Simulation summary

gaseous W(CO)4(thf)⁺, doublet, cation of: tetracarbonyl(tetrahydrofuran)tungsten by ωB97X-D3(BJ) -> largest angle subtended at W by C and O 137 °